When Zn$_{3}$SrO$_{4}$ in Cm is calculated with r2SCAN, the magnetization M is 0.00 μB per atom.
We ran r2SCAN on the (021) surface of Fe2Pt3Al in Cmmm and found that its surface formation energy is 2.02 J m⁻².
We ran r2SCAN on the (01-13) surface of Nb3W2Mo4 in P-3m1 and found that its E$_{vac}$ − E$_{F}$ is 4.54 eV.
When Hf5GaSn3 in P63/mcm is calculated with r2SCAN+rVV10, the mean atomic volume is 20.4 Å^3/atom.
When the (10$\bar{1}$0) facet of Pb$_{3}$Sr$_{9}$N$_{2}$ in P$\bar{3}$m1 is calculated with r2SCAN, the surface formation energy is 0.59 J m⁻².
We ran HSE06+D3 on GaAsSe$_{3}$ in Cmc2$_{1}$ and found that its enthalpy of formation is -0.35 eV atom⁻¹.
When the (11$\bar{2}$0) facet of Ti$_{3}$Cd$_{2}$O$_{8}$ in P6$_{3}$mc is calculated with r2SCAN, the ionization potential is 7.07 eV.
When BiSn$_{2}$Ba$_{2}$ in Cmmm is calculated with r2SCAN+rVV10, the mean atomic volume is 36.2 Å^3/atom.
We ran r2SCAN on Sr2MgReO6 in C2/m and found that its spectral width of the transparent region above the lowest plasmon frequency is 2.05 eV, its hyperbolic bandwidth is 0.00 eV, its CIE 1976 a,b chroma is 9, its lightness index L* is 44, its CIELAB red–green component is 0.00 and its CIELAB b* is -9.
We ran r2SCAN+rVV10 on the (010) facet of Al$_{2}$BeSiN$_{4}$ in Pc and found that its ionization potential is 5.78 eV.
When Y$_{3}$Te$_{2}$Se$_{2}$ in C2/m is calculated with r2SCAN, the mean atomic volume is 29.8 Å^3/atom.
When BaSF in C2/m is calculated with r2SCAN+rVV10, the magnetization M is 0.00 μB per atom.